Crystal; System; Functional; Remark; Result
reaction Mo(N(CH3)2)4* → Mo(CH3NCH2)(N(CH3)2)3* + H* on Mo(110) precovered with 3.4 C2H5 per nm²; supercell area of 1.75 nm²; rev-vdW-DF2; this method missed its lab check on clean surfaces' barriers; "activation barrier relative to the adsorbed reactant 0.45 eV; ETS − E(gas-phase reactant) -1.90 eV; transition-state energy relative to that on the clean surface, both referenced to the gas phase 1.72 eV"
surface decomposition of CH₃O* to HCHO* + H* on the Si termination of tetragonal-phase WSi₂(112); -; optB88-vdW//rev-vdW-DF2; the same calculation in rev-vdW-DF2 missed its lab check; activation barrier relative to the adsorbed reactant 1.76 eV
C₂H₄* → 2 CH₂* on Ru(101̄1); -; rev-vdW-DF2; this method missed its lab check; "activation barrier relative to the adsorbed reactant 0.82 eV; ETS − E(gas-phase reactant) -0.82 eV"
loss of one H atom from adsorbed CHC to the surface, forming C2* and H*, on Al-terminated Al₃Ta(110); -; r2SCAN+rVV10//rev-vdW-DF2; the same calculation in rev-vdW-DF2 missed its lab check; activation barrier relative to the adsorbed reactant 1.05 eV
decomposition of adsorbed CH₃CO to adsorbed CH₃ and adsorbed CO on the Rh(111) surface; -; r2SCAN+rVV10//rev-vdW-DF2; "the same calculation in rev-vdW-DF2 missed its lab check; the slab's lower magnetic state isn't used"; activation barrier relative to the adsorbed reactant 1.06 eV
SiH₃CH₃* → CH₃* + SiH₃* on the Si-terminated TiSi(210) surface (b < c < a); -; r2SCAN+rVV10//rev-vdW-DF2; the same calculation in rev-vdW-DF2 missed its lab check; "activation barrier relative to the adsorbed reactant 1.21 eV; ETS − E(gas-phase reactant) -0.02 eV"
decomposition of surface-bound CH₃CN to surface-bound CH₂CN and hydrogen adatom on Cu(111); -; r2SCAN+rVV10//rev-vdW-DF2; the same calculation in rev-vdW-DF2 missed its lab check; "activation barrier relative to the adsorbed reactant 1.24 eV; ETS − E(gas-phase reactant) 0.59 eV"
reaction AlH2(N(CH3)3)* → AlH(N(CH3)3)* + H* on Al-terminated γ-TiAl(110); -; r2SCAN+rVV10//rev-vdW-DF2; "the same calculation in rev-vdW-DF2 missed its lab check; the slab's lower magnetic state isn't used"; activation barrier relative to the adsorbed reactant 0.18 eV
reaction SiBr* → Br* + Si* on Si-terminated C49-TiSi2(021) (axes a < c < b); -; optB88-vdW//rev-vdW-DF2; the same calculation in rev-vdW-DF2 missed its lab check; activation barrier relative to the adsorbed reactant 0.58 eV
the reaction SiBrCl* → SiCl* + Br* on Si-terminated hexagonal MoSi2(10-11); -; r2SCAN+rVV10//rev-vdW-DF2; "the same calculation in rev-vdW-DF2 missed its lab check; the surface itself rearranges"; activation barrier relative to the adsorbed reactant 0.32 eV
dissociation of Al(Me-amd)(C₂H₅)* into Al(Me-amd)* and C₂H₅* on Al/Rh-terminated RhAl(110); Me-amd: N,N'-dimethylacetamidinate; RPBE//rev-vdW-DF2; -; activation barrier relative to the adsorbed reactant 0.55 eV
dissociation of adsorbed CH₃N into adsorbed CH₂N and H on the Al/Ni-terminated NiAl(110) surface; -; rev-vdW-DF2; this method missed its lab check; activation barrier relative to the adsorbed reactant 0.98 eV
N₂H₄* → 2 NH₂* on Ir(211); -; r2SCAN+rVV10//rev-vdW-DF2; the same calculation in rev-vdW-DF2 missed its lab check; "activation barrier relative to the adsorbed reactant 0.28 eV; ETS − E(gas-phase reactant) -2.06 eV"
loss of one H atom from adsorbed CH₃CHCH to the surface, forming CH₂CHCH* and H*, on Si-terminated TaSi₂(101̄2); -; optB88-vdW//rev-vdW-DF2; the same calculation in rev-vdW-DF2 missed its lab check; activation barrier relative to the adsorbed reactant 1.38 eV
dissociation of adsorbed CH₃CCH₃ into adsorbed CH₃CCH₂ and H on the N/Ti-terminated TiN(100) surface; -; r2SCAN+rVV10//rev-vdW-DF2; the same calculation in rev-vdW-DF2 missed its lab check; activation barrier relative to the adsorbed reactant 1.05 eV
formation of Mo(NH)Cl₃* and Cl* from Mo(NH)Cl₄* on the Mo/N-terminated β-Mo₂N(001) slab; -; r2SCAN+rVV10//rev-vdW-DF2; the same calculation in rev-vdW-DF2 missed its lab check; activation barrier relative to the adsorbed reactant 0.22 eV
dissociation of adsorbed Ta(NH)F to adsorbed TaF and NH on N-terminated ε-TaN(101̄1); -; optB88-vdW//rev-vdW-DF2; "the same calculation in rev-vdW-DF2 missed its lab check; the saddle has no imaginary mode on a rigid slab"; activation barrier relative to the adsorbed reactant 0.73 eV
the reaction Ni(CH2CHCH)(Cp)* → Ni(Cp)* + CH2CHCH* on Ni(111); -; optB88-vdW//rev-vdW-DF2; the same calculation in rev-vdW-DF2 missed its lab check; activation barrier relative to the adsorbed reactant 0.19 eV
the reaction Ir(CO)* → Ir* + CO* on Al/Ir-terminated IrAl(110); -; RPBE//rev-vdW-DF2; -; activation barrier relative to the adsorbed reactant 0.85 eV
the reaction Al(Cp)* → Al* + (Cp)* on Al/Co-terminated CoAl(110); -; RPBE//rev-vdW-DF2; -; "activation barrier relative to the adsorbed reactant 1.55 eV; ETS − E(gas-phase reactant) -0.76 eV"
the reaction AlHI* → AlH* + I* on Al-terminated θ-CuAl2(001); -; RPBE//rev-vdW-DF2; -; activation barrier relative to the adsorbed reactant 0.19 eV
SiF₂CH₃(ads) → CH₃(ads) + SiF₂(ads) on Mo₅Si₃(110) with Si termination; -; RPBE//rev-vdW-DF2; -; activation barrier relative to the adsorbed reactant 1.00 eV
dissociation of adsorbed Co(CH₂CHCH₂) into adsorbed Co(CH₂CHCH) and H on the Co/Si-terminated CoSi(100) surface; -; rev-vdW-DF2; this method missed its lab check; activation barrier relative to the adsorbed reactant 0.69 eV
the reaction SiH2Cl* → SiHCl* + H* on Si-terminated ZrSi2(021) (axes c < a < b); -; optB88-vdW//rev-vdW-DF2; the same calculation in rev-vdW-DF2 missed its lab check; activation barrier relative to the adsorbed reactant 0.54 eV
reaction Co(EtCp)* → Co(cyclo[C(CHCH3)CHCHCHCH])* + H* on Co(0001); -; rev-vdW-DF2; "this method missed its lab check; the barrier may be too low, as DFT didn't follow the whole path"; activation barrier relative to the adsorbed reactant 0.89 eV
reaction Ru(Cp)* → Ru(cyclo[CCHCHCHCH])* + H* on Al-terminated RuAl(100); -; RPBE//rev-vdW-DF2; -; activation barrier relative to the adsorbed reactant 2.49 eV
the reaction Ru(Me-amd)(CO)2* → Ru(CO)2* + Me-amd* on Ru/Si-terminated CsCl-type RuSi(110); Me-amd: N,N'-dimethylacetamidinate; optB88-vdW//rev-vdW-DF2; "the same calculation in rev-vdW-DF2 missed its lab check; the saddle has no imaginary mode on a rigid slab; the surface itself rearranges"; activation barrier relative to the adsorbed reactant 0.42 eV